Calculated properties

* reaction Rh(C2H4)2Cp(g) + 5 HCOOH(g) → Rh(s) + 2 C2H4(g) + 10 CO(g) + 15/2 H2(g): RPBE//rev-vdW-DF2 (remark: this method missed its lab check, putting depositions too far uphill) ΔE_elec of reaction 10.00 eV, Gibbs free energy change at 200 °C for gaseous reactants and products each at 1 bar -1.16 eV, Gibbs free energy change at 300 °C for gaseous reactants and products each at 1 bar -3.05 eV, Gibbs free energy change at 400 °C for gaseous reactants and products each at 1 bar -4.95 eV
* amorphous form of HfF4, ligand transfer F* + Si(CH3)3(NMe2) → NMe2* + SiF(CH3)3, which hands NMe2 to a top Hf atom (originally bonded to 6 F), 1.39 nm² cell: r²SCAN+rVV10 (remark: not checked against measurements; one site of one small amorphous model) adsorption energy before reaction (negative if bound) -1.72 eV, ΔE_rxn (separated reactants → separated products) -0.25 eV, E(adsorbed products) − E(separated reactants) -1.06 eV, E_des of the gaseous product 0.81 eV
* the reaction HCOOH* → HCO* + OH* on Ru(0001) precovered with 5.9 Cl per nm², 1.02 nm² cell: RPBE//rev-vdW-DF2 (remark: the barrier may be too high, as the path starts above the reactants' lowest state; any barrier to entering the layer is left out) E_a,app (from the gas-phase reactant) 1.17 eV
* interstitial oxygen near the interface between amorphous HfO2 and the underlying amorphous InGa3Zn2O8, 2.5 Å into the amorphous HfO2 from interface 1, bonded to 2 Hf + 1 O at charge +2, bonded to 3 Hf + 1 Zn at charge -2: HISS (remark: one site in one model; the defect moves or rebonds away from this site; its depth differs with its charge; the same calculation in HSE06 missed its lab check) thermodynamic charge-state transition energy (+2/0) measured from the valence band top of amorphous InGa3Zn2O8 1.74 eV
* W on the Al site at the coincidence interface between Al3Sc(111) and N-terminated TiN(111), substituting on the most compressed Al site, one solute atom per 0.87 nm², matched at 1:4 surface cells, rotated by 0°, TiN strained by -3.4% and -3.4%: DFT-r2SCAN (remark: not checked against measurements; an idealized interface, with no sites tried inside the TiN; the solute has traded sites with a host atom; the solute relaxes over 1 Å off that site) E_seg vs. substitutional solute in bulk Al3Sc (E_seg < 0: segregation favored) -0.54 eV
* isolated Ti adatom on C54-structured TiSi2(011) with Si termination, top atoms shifted to the lowest form found in the cut's own cell, with a the shortest axis and c the longest: DFT-r2SCAN (remark: not checked against measurements; its lowest form is Si vacancy plus Si adatom plus Ti adatom; a lower form of the defect may exist; uses lower magnetic states in which it wasn't relaxed; this form of the face wouldn't be stable in equilibrium) ΔE_f^eff vs. stoichiometric bulk at 300 °C 0.14 eV
* ordered Hf0.5Zr0.5O2 (space group P21), Bi(Hf) defect, an ordered alloy: r²SCAN with HSE06 band edges (remark: a further charge may be stable; this method missed its lab check) highest stable defect charge state 1 e, q_min (lowest stable charge state) -1 e
* the aqueous cleavage of the Si-N bond of Si(NH2)2(OH)-N(SiH3)2 (a cluster model of silicon nitride) by H3PO4 with H3O⁺, 3 further explicit waters, etchant at 1 mol/L, its parts already together, associative path: ωB97M-V/SMD//B3LYP-D4 (remark: this method missed its lab check; the change with temperature is unreliable; probably overstates the barrier, as another protonated group would leave first; ωB97M-V's Si-N barriers are far below those from measured etch rates) Gibbs free energy barrier at 80 °C (largest rise from the reactants or any preceding minimum) 39.8 kJ mol⁻¹, log10(k_Eyring/s⁻¹) per bond at 80 °C with 1 mol/L pre-associated etchant 7.0, Gibbs free energy barrier at 160 °C (largest rise from the reactants or any preceding minimum) 41.1 kJ mol⁻¹, log10(k_Eyring/s⁻¹) per bond at 160 °C with 1 mol/L pre-associated etchant 8.0